First-principles data

compound; system; functional; remark; result
Si-Sn bond-breaking step in wet etching of SiGeSn (modeled by the SiH3-SnH3 cluster) by liquid water; 3 additional explicit water molecules, pure water, direct pathway without an adduct; ωB97M-V/SMD//B3LYP-D4; this method missed its lab check; "free energy of the pre-reaction complex with respect to the isolated reactants at 25 °C 21.4 kJ/mol; Gibbs free energy ΔG of transition state 1 (where Si–O forms, Si–Sn breaks and H is transferred) relative to the reactants at infinite separation at 25 °C 76.5 kJ/mol; Gibbs free energy of the intermediate (bond cleaved, new group on the central atom) relative to the separated reactants at 25 °C 60.6 kJ/mol; ΔG‡ of TS2 (2 H transfers) measured from the separated reactants at 25 °C 70.3 kJ/mol; free energy of the product complex with respect to the isolated reactants at 25 °C -34.7 kJ/mol"
aqueous-phase H2O2 oxidation of the Si-Si bond in a SiH2(OH)-Si(SiH3)2GeH3 cluster representing SiGe; multistep oxidation in 1 M etchant with 3 extra explicit solvent waters; ωB97M-V/SMD//B3LYP-D4; this method missed its lab check; "free energy of the pre-reaction complex with respect to the isolated reactants at 25 °C 21.8 kJ/mol; G_rel of the 1st intermediate (adduct, T = 25 °C, referenced to separated reactants) 76.7 kJ/mol; ΔG(IM2) relative to isolated reactants (adduct, T = 25 °C) 43.5 kJ/mol; Gibbs energy of the third transition state relative to the separated reactants (Si-O forms, Si-Si breaks, O-O breaks and H transfer, 25 °C) 85.6 kJ/mol; free energy of the product complex with respect to the isolated reactants at 25 °C -480.2 kJ/mol"
hydrolysis of Si(OSiH3)(OH)2–OSiH3 (a cluster mimicking SiO2) at the Si–O bond promoted by HF(aq); associative pathway, 3 additional explicit waters, etchant concentration 1 mol/L; LC-ωPBE-D3(BJ)/SMD//B3LYP-D4; this method missed its lab check; "free energy of the pre-reaction complex with respect to the isolated reactants at 25 °C 23.6 kJ/mol; Gibbs free energy of the first transition state (Si-O bond formation) relative to the separated reactants at 25 °C 69.9 kJ/mol; G_rel of the 1st intermediate (adduct, T = 25 °C, referenced to separated reactants) 65.3 kJ/mol; ΔG‡ of TS2 (3 H transfers) measured from the separated reactants at 25 °C 88.0 kJ/mol; ΔG(IM2) relative to isolated reactants (adduct, T = 25 °C) 89.8 kJ/mol; Gibbs free energy change for forming the third intermediate (adduct) from the isolated reactants at 25 °C 88.7 kJ/mol"
hydrolysis of Si(OSiH3)F2–OSiH3 (a cluster mimicking SiO2) at the Si–O bond promoted by NH3(aq); associative pathway, 3 additional explicit waters, etchant concentration 1 mol/L; ωB97M-V/C-PCM//B3LYP-D4; this method missed its lab check; "free energy of the pre-reaction complex with respect to the isolated reactants at 25 °C 32.9 kJ/mol; G_rel of the Si–O bond-forming, H-transfer transition state TS1 (25 °C, zero at separated reactants) 44.1 kJ/mol; Gibbs free energy change for forming the intermediate adduct from the separated reactants at 25 °C -8.5 kJ/mol; ΔG‡(TS2) with respect to the separated reactants for Si–O bond scission at 25 °C 50.1 kJ/mol; free energy of the product complex with respect to the isolated reactants at 25 °C -4.1 kJ/mol"
wet-chemical oxidation of the Ge–Ge bond in the germanium model Ge(GeH3)F2-GeH3 with aqueous H2O2 as the oxidant; multistep oxidation in 1 M etchant with 3 extra explicit solvent waters; PBE0-D3(BJ)/SMD//B3LYP-D4; this method missed its lab check; "free energy of the pre-reaction complex with respect to the isolated reactants at 25 °C 27.0 kJ/mol; free energy of TS1 with respect to the isolated reactants at 25 °C (Ge–O formation with 2 H transfers) 55.7 kJ/mol; Gibbs free energy change for forming the intermediate adduct from the separated reactants at 25 °C 50.1 kJ/mol; Gibbs free energy of TS2 (Ge–O bond formation, Ge–Ge and O–O bond cleavage) relative to the separated reactants at 25 °C 106.3 kJ/mol; free energy of the product complex with respect to the isolated reactants at 25 °C -332.6 kJ/mol"
the aqueous cleavage of the Si-N bond of Si(NH2)(OH)2-NHSiH3 (a cluster model of silicon nitride) by HF with H3O⁺; 3 further explicit waters, etchant at 1 mol/L, its parts already together, associative path; ωB97M-V/SMD//B3LYP-D4; this method missed its lab check; "free energy of the pre-reaction complex with respect to the isolated reactants at 25 °C -20.0 kJ/mol; Gibbs free energy of the first transition state (Si-F bond formation) relative to the separated reactants at 25 °C -10.2 kJ/mol; G_rel of the 1st intermediate (adduct, T = 25 °C, referenced to separated reactants) -56.5 kJ/mol; relative free energy of the second transition structure (H transfer) at 25 °C, with the sum of the isolated reactants set to zero -49.0 kJ/mol; ΔG(IM2) relative to isolated reactants (adduct, T = 25 °C) -78.8 kJ/mol; free energy of the product complex with respect to the isolated reactants at 25 °C -116.1 kJ/mol"
aqueous etching reaction in which HF acts with HCl to split the Si–N bond of Si(OH)3-NH2 (a model cluster for Si3N4); extra explicit H2O: 3, etchant: 1 mol/L, preassociated, mechanism: associative; LC-ωPBE-D3(BJ)/SMD//B3LYP-D4; this method missed its lab check; "free energy of the pre-reaction complex with respect to the isolated reactants at 25 °C -25.8 kJ/mol; G_rel of the Si–F bond-forming, H-transfer transition state TS1 (25 °C, zero at separated reactants) -10.1 kJ/mol; Gibbs free energy change for forming the intermediate adduct from the separated reactants at 25 °C -52.4 kJ/mol; ΔG‡(TS2) with respect to the separated reactants for Si–N bond scission at 25 °C -29.0 kJ/mol; free energy of the product complex with respect to the isolated reactants at 25 °C -107.5 kJ/mol"
aqueous oxidation of the Si-Si bond of SiH-Si under the dimer of a nine-atom cage cut from Si(100) and capped with H (a cluster model of silicon) by H2O2; multistep oxidation in 1 M etchant with 3 extra explicit solvent waters; PBE0-D3(BJ)/SMD//B3LYP-D4; this method missed its lab check; "free energy of the pre-reaction complex with respect to the isolated reactants at 25 °C 28.7 kJ/mol; Gibbs energy of the uncleaved intermediate referenced to infinitely separated reactants at 25 °C 91.3 kJ/mol; Gibbs free energy of TS2 (Si–O bond formation, Si–Si and O–O bond cleavage, 2 H transfers) relative to the separated reactants at 25 °C 113.8 kJ/mol; free energy of the product complex with respect to the isolated reactants at 25 °C -428.7 kJ/mol"